Computed values

crystal; system; theory; remark; result
the reaction IrCl(CO)3* + AlCl3* → Ir(CO)3* + AlCl4* on Al/Ir-terminated IrAl(110); -; RPBE//rev-vdW-DF2; "only an estimate, as no saddle converged; further bonds break past the saddle"; activation energy relative to the separately adsorbed reactants 0.44 eV
InGaZnO4 (amorphous); "In atom (bonded to 6 O; to 5 O without the defect; 3.97 Å from the defect) at interstitial H (charge +1; as a hydroxyl; nearest metals In at 2.3 Å, Ga at 2.4 Å, In at 2.5 Å, Ga at 2.6 Å and Ga at 2.9 Å)"; HSE06 on r2SCAN geometries; "such values missed their lab check, which had only other elements; a learned potential made the glass; the sign means little, as η is near 1"; ¹¹⁵In NQCC (C_Q) 271 MHz
CH2C(CH)CH2 adsorbed on Ru/Si-terminated CsCl-type RuSi(110); -; RPBE//rev-vdW-DF2; the same calculation in rev-vdW-DF2 missed its lab check; E_f (vs. CH4(g), H2(g)) 5.79 eV
bare Ir(111); O atom (bonded to S, and to Ir of the surface) of intact adsorbed SO2, coverage 0.98 per nm²; PBEsol ΔSCF on r2SCAN+rVV10 geometries; not checked against measurements; O 1s XPS chemical shift referenced to O bonded to S in the free SO2 molecule after addition of the adsorbate-free surface's work function -3.85 eV